Simulation summary

DFT-PBEsol predicts that the Fe-Al-Sn compound Fe3AlSn2 (space group P6/mmm) has a phonon-limited resistivity along the most conductive direction at room temperature of 10.42 μΩ·cm, a magnitude of the mean spin polarization P of the phonon-limited conductivity of 0.00 % and a maximum current spin polarization in any direction (electron–phonon scattering only) of 0.00 %. DFT-PBEsol predicts that Rb2Zn2As2Br (space group I4/mmm) has a phonon-limited resistivity along the most conductive direction at room temperature of 24.82 μΩ·cm, a ρ_max/ρ_min over crystal directions of 649.90, a phonon contribution to the electrical resistivity at 77 K (Ziman formula) of 7.55 μΩ·cm, a phonon-limited TCR at room temperature of 0.347 % per K, a Drude relaxation time at room temperature of 12.7 fs and a PBEsol plasma energy of 3.22 eV. DFT-PBEsol gives ScBeSi (scandium beryllium silicide) (space group P-6m2) a phonon-limited resistivity along the most conductive direction at room temperature of 11.23 μΩ·cm, a ρ_max/ρ_min over crystal directions of 1.47, a phonon contribution to the electrical resistivity at 77 K (Ziman formula) of 0.82 μΩ·cm, a phonon-limited TCR at room temperature of 0.430 % per K, a Drude relaxation time at room temperature of 16.7 fs and a PBEsol plasma energy of 4.83 eV. DFT (r2SCAN) gives Na2Mg2N (sodium magnesium nitride) (space group R-3m) (spin-orbit: if heavy) a phonon-limited resistivity along the most conductive direction at room temperature of 5.98 μΩ·cm, a ρ_max/ρ_min over crystal directions of 3.96, a Ziman resistivity ρ_e-ph at T = 77 K (r²SCAN plus SOC correction, if any) of 1.06 μΩ·cm, a d ln ρ_e-ph/dT at room temperature (r2SCAN, SOC-corrected where applicable) of 0.390 % per K, a Drude relaxation time at room temperature (r2SCAN, with any spin-orbit correction) of 23.7 fs and a r²SCAN intraband plasma frequency with spin-orbit coupling correction, if any of 5.09 eV. DFT (r2SCAN) predicts that CaAg4Al8Si (space group P4mm) has a phonon-limited resistivity along the most conductive direction at room temperature of 12.52 μΩ·cm. DFT (r2SCAN) predicts that the Tb-Co-In compound TbCoIn5 (space group P4/mmm) has a phonon-limited resistivity along the most conductive direction at room temperature of 10.94 μΩ·cm, a ρ_max/ρ_min over crystal directions of 1.90, a ρ_ph(77 K) from Ziman's formula with r2SCAN of 2.44 μΩ·cm, a temperature coefficient of the phonon-limited resistivity at room temperature in r2SCAN of 0.350 % per K, a τ_Drude (300 K, r2SCAN) of 19.6 fs and a plasma energy ħω_p (r2SCAN) of 4.39 eV. DFT (r2SCAN) predicts that Na5Ca2LaN2 (sodium calcium lanthanum nitride) (space group P3m1) (spin-orbit: if heavy) has a phonon-limited resistivity along the most conductive direction at room temperature of 4.95 μΩ·cm, a ρ_max/ρ_min over crystal directions of 167.12, a Ziman resistivity ρ_e-ph at T = 77 K (r²SCAN plus SOC correction, if any) of 1.35 μΩ·cm, a d ln ρ_e-ph/dT at room temperature (r2SCAN, SOC-corrected where applicable) of 0.359 % per K, a Drude relaxation time at room temperature (r2SCAN, with any spin-orbit correction) of 39.7 fs and a r²SCAN intraband plasma frequency with spin-orbit coupling correction, if any of 4.08 eV. DFT-PBEsol predicts that awaruite (FeNi3) has a phonon-limited resistivity along the most conductive direction at room temperature of 2.05 μΩ·cm, an average transport spin polarization P (phonon scattering only) of 92 %, a magnitude of the mean spin polarization P of the phonon-limited conductivity of 92 % and a maximum current spin polarization in any direction (electron–phonon scattering only) of 92 %. DFT (r2SCAN) predicts that Ag5TlSe (silver thallium selenide) (space group P4/nmm) has a phonon-limited resistivity along the most conductive direction at room temperature of 10.19 μΩ·cm, a ρ_max/ρ_min over crystal directions of 17.80, a ρ_ph(77 K) from Ziman's formula with r2SCAN of 3.16 μΩ·cm, a temperature coefficient of the phonon-limited resistivity at room temperature in r2SCAN of 0.343 % per K, a τ_Drude (300 K, r2SCAN) of 22.1 fs and a plasma energy ħω_p (r2SCAN) of 3.86 eV. DFT (r2SCAN) predicts that NaCa2Ga2N2F (space group Cmcm) has a phonon-limited resistivity along the most conductive direction at room temperature of 15.84 μΩ·cm. DFT-PBEsol predicts that the Fe-Ir compound FeIr (space group P4/mmm) has a phonon-limited resistivity along the most conductive direction at room temperature of 18.11 μΩ·cm, a magnitude of the mean spin polarization P of the phonon-limited conductivity of 0.00 % and a maximum current spin polarization in any direction (electron–phonon scattering only) of 0.00 %. DFT (r2SCAN) predicts that the Ni-Cd-Zn-Al compound Ni3CdZn2Al12 (space group P4/mmm) (spin-orbit: if heavy) has a phonon-limited resistivity along the most conductive direction at room temperature of 6.05 μΩ·cm, a ρ_max/ρ_min over crystal directions of 2.56, a Ziman resistivity ρ_e-ph at T = 77 K (r²SCAN plus SOC correction, if any) of 0.80 μΩ·cm, a d ln ρ_e-ph/dT at room temperature (r2SCAN, SOC-corrected where applicable) of 0.396 % per K, a Drude relaxation time at room temperature (r2SCAN, with any spin-orbit correction) of 17.2 fs and a r²SCAN intraband plasma frequency with spin-orbit coupling correction, if any of 6.13 eV. DFT (r2SCAN) gives the Rh-Sn-Bi compound Rh6Sn5Bi (space group P-6) a phonon-limited resistivity along the most conductive direction at room temperature of 4.56 μΩ·cm, a ρ_max/ρ_min over crystal directions of 12.72, a ρ_ph(77 K) from Ziman's formula with r2SCAN of 2.22 μΩ·cm, a temperature coefficient of the phonon-limited resistivity at room temperature in r2SCAN of 0.351 % per K, a τ_Drude (300 K, r2SCAN) of 19.1 fs and a plasma energy ħω_p (r2SCAN) of 4.65 eV. DFT-PBEsol gives the Co-Ni-Pd compound Co2Ni5Pd (space group P4/mmm) a phonon-limited resistivity along the most conductive direction at room temperature of 2.27 μΩ·cm, an average transport spin polarization P (phonon scattering only) of 90 %, a magnitude of the mean spin polarization P of the phonon-limited conductivity of 90 % and a maximum current spin polarization in any direction (electron–phonon scattering only) of 91 %. DFT (r2SCAN) gives Lu2Au3Al5 (space group Cmc21) a phonon-limited resistivity along the most conductive direction at room temperature of 12.87 μΩ·cm, a ρ_max/ρ_min over crystal directions of 8.60, a ρ_ph(77 K) from Ziman's formula with r2SCAN of 4.24 μΩ·cm, a temperature coefficient of the phonon-limited resistivity at room temperature in r2SCAN of 0.367 % per K, a τ_Drude (300 K, r2SCAN) of 15.3 fs and a plasma energy ħω_p (r2SCAN) of 3.51 eV. DFT-PBEsol gives the Hf-Mn-Fe-Co compound HfMnFe2Co4 (space group P4/mmm) a phonon-limited resistivity along the most conductive direction at room temperature of 9.89 μΩ·cm, an average transport spin polarization P (phonon scattering only) of 56 %, a magnitude of the mean spin polarization P of the phonon-limited conductivity of 56 % and a maximum current spin polarization in any direction (electron–phonon scattering only) of 57 %. DFT-PBEsol gives the Fe-Co-Ni compound FeCo3Ni2 (space group P-62m) a phonon-limited resistivity along the most conductive direction at room temperature of 2.56 μΩ·cm, an average transport spin polarization P (phonon scattering only) of 91 %, a magnitude of the mean spin polarization P of the phonon-limited conductivity of 91 % and a maximum current spin polarization in any direction (electron–phonon scattering only) of 94 %. DFT-PBEsol gives GaCr2Te4 (space group Fd-3m) a phonon-limited resistivity along the most conductive direction at room temperature of 93.18 μΩ·cm, an average transport spin polarization P (phonon scattering only) of -26 %, a magnitude of the mean spin polarization P of the phonon-limited conductivity of 26 % and a maximum current spin polarization in any direction (electron–phonon scattering only) of 26 %. DFT (r2SCAN) predicts that Na4Cl (space group R-3m) (spin-orbit: if heavy) has a phonon-limited resistivity along the most conductive direction at room temperature of 7.35 μΩ·cm, a ρ_max/ρ_min over crystal directions of 35.96, a Ziman resistivity ρ_e-ph at T = 77 K (r²SCAN plus SOC correction, if any) of 2.25 μΩ·cm, a d ln ρ_e-ph/dT at room temperature (r2SCAN, SOC-corrected where applicable) of 0.345 % per K, a Drude relaxation time at room temperature (r2SCAN, with any spin-orbit correction) of 26.1 fs and a r²SCAN intraband plasma frequency with spin-orbit coupling correction, if any of 4.16 eV. DFT-PBEsol predicts that Sc5Si2S3 (space group C2/m) has a phonon-limited resistivity along the most conductive direction at room temperature of 18.64 μΩ·cm, a ρ_max/ρ_min over crystal directions of 1.21, a phonon contribution to the electrical resistivity at 77 K (Ziman formula) of 1.74 μΩ·cm, a phonon-limited TCR at room temperature of 0.409 % per K, a Drude relaxation time at room temperature of 21.5 fs and a PBEsol plasma energy of 3.37 eV. DFT (r2SCAN) predicts that AlB2-type ZrB2 (space group P6/mmm) has a phonon-limited resistivity along the most conductive direction at room temperature of 4.84 μΩ·cm, a ρ_max/ρ_min over crystal directions of 1.23, a ρ_ph(77 K) from Ziman's formula with r2SCAN of 0.25 μΩ·cm, a temperature coefficient of the phonon-limited resistivity at room temperature in r2SCAN of 0.518 % per K, a τ_Drude (300 K, r2SCAN) of 46.1 fs and a plasma energy ħω_p (r2SCAN) of 4.54 eV. DFT-PBEsol gives Mn3CoB4 (space group Cmc21) a phonon-limited resistivity along the most conductive direction at room temperature of 107.85 μΩ·cm, an average transport spin polarization P (phonon scattering only) of 37 %, a magnitude of the mean spin polarization P of the phonon-limited conductivity of 37 % and a maximum current spin polarization in any direction (electron–phonon scattering only) of 53 %. DFT-PBEsol predicts that Sc2AsS (space group R-3m) has a phonon-limited resistivity along the most conductive direction at room temperature of 16.91 μΩ·cm, a ρ_max/ρ_min over crystal directions of 1.11, a phonon contribution to the electrical resistivity at 77 K (Ziman formula) of 1.93 μΩ·cm, a phonon-limited TCR at room temperature of 0.385 % per K, a Drude relaxation time at room temperature of 11.0 fs and a PBEsol plasma energy of 4.95 eV. DFT-PBEsol gives Zr3BeB5 (zirconium beryllium boride) (space group P-62m) a phonon-limited resistivity along the most conductive direction at room temperature of 7.49 μΩ·cm, a ρ_max/ρ_min over crystal directions of 1.48, a phonon contribution to the electrical resistivity at 77 K (Ziman formula) of 0.44 μΩ·cm, a phonon-limited TCR at room temperature of 0.508 % per K, a Drude relaxation time at room temperature of 27.2 fs and a PBEsol plasma energy of 4.63 eV.